Simulation summary

PbMgS₂ (Cm, No. 8) by rev-vdW-DF2 → ⟨d⟩ from the Mg site to its 5 NNs 2.767 Å